| Formula | Space group | Method | Result |
|---|---|---|---|
| GeSn4SeTe4 | I4mm | GGA-PBE | crystal density 6.036 g/cm^3; mean NN distance 2.960 Å; lattice parameter along the a axis 4.442 Å; c-axis length 31.70 Å; average distance from the Ge site to its 6 nearest neighbors 3.127 Å |
| Pb$_{3}$C$_{2}$Ge | P3m1 | GGA-PBEsol | crystal density 9.020 g/cm^3; mean NN distance 2.426 Å; lattice parameter along the a axis 3.706 Å; c-axis length 22.23 Å; d$_{avg}$ (Pb site to first-shell neighbours) 2.427 Å |